{"compound": "Rh (metallic rhodium)", "space_group": "P63/mmc", "method": "PBEsol+DMFT", "largest lasting moment of a d shell in the paramagnet [μB]": 0.150, "largest instantaneous moment of a d shell [μB]": 1.329, "mass enhancement of the quasiparticles": 1.233}
{"compound": "Rh2CuGe", "space_group": "P4/mmm", "method": "PBEsol+DMFT", "largest lasting moment of a d shell in the paramagnet [μB]": 0.062, "largest instantaneous moment of a d shell [μB]": 1.164, "mass enhancement of the quasiparticles": 1.136}
{"compound": "ScV2B6", "space_group": "P6/mmm", "method": "PBEsol+DMFT", "largest lasting moment of a d shell in the paramagnet [μB]": 0.147, "largest instantaneous moment of a d shell [μB]": 1.782, "mass enhancement of the quasiparticles": 1.192}
{"compound": "Ti3In2", "space_group": "R-3m", "method": "PBEsol+DMFT", "largest lasting moment of a d shell in the paramagnet [μB]": 0.496, "largest instantaneous moment of a d shell [μB]": 1.721, "mass enhancement of the quasiparticles": 1.441}
{"compound": "HoCo3B2", "space_group": "P6/mmm", "system": "uniaxially strained by +1.5% along [11-20]", "method": "PBEsol+DMFT", "largest lasting moment of a d shell in the paramagnet [μB]": 0.142, "largest instantaneous moment of a d shell [μB]": 1.417, "mass enhancement of the quasiparticles": 1.318}
{"compound": "VCdI4", "space_group": "C2/m", "method": "PBEsol+DMFT", "largest lasting moment of a d shell in the paramagnet [μB]": 3.027, "largest instantaneous moment of a d shell [μB]": 3.122}
{"compound": "NbSi2 (niobium disilicide)", "space_group": "Cmcm", "method": "PBEsol+DMFT", "largest lasting moment of a d shell in the paramagnet [μB]": 0.075, "largest instantaneous moment of a d shell [μB]": 1.705, "mass enhancement of the quasiparticles": 1.060}
{"compound": "LaCo2Ga2B", "space_group": "P4/mmm", "method": "PBEsol+DMFT", "largest lasting moment of a d shell in the paramagnet [μB]": 0.383, "largest instantaneous moment of a d shell [μB]": 1.446, "mass enhancement of the quasiparticles": 1.549}
{"compound": "CrCdInF6", "space_group": "P312", "method": "PBEsol+DMFT", "largest lasting moment of a d shell in the paramagnet [μB]": 2.933, "largest instantaneous moment of a d shell [μB]": 3.015}
{"compound": "Hf2TiS3Se3", "space_group": "P3m1", "method": "PBEsol+DMFT", "largest lasting moment of a d shell in the paramagnet [μB]": 0.000, "largest instantaneous moment of a d shell [μB]": 1.436}
{"compound": "MgTiAu2Si2", "space_group": "P-6m2", "method": "PBEsol+DMFT", "largest lasting moment of a d shell in the paramagnet [μB]": 0.234, "largest instantaneous moment of a d shell [μB]": 1.643, "mass enhancement of the quasiparticles": 1.205}
{"compound": "RuSi (ruthenium monosilicide)", "space_group": "C2/m", "method": "PBEsol+DMFT", "largest lasting moment of a d shell in the paramagnet [μB]": 0.160, "largest instantaneous moment of a d shell [μB]": 1.490, "mass enhancement of the quasiparticles": 1.193}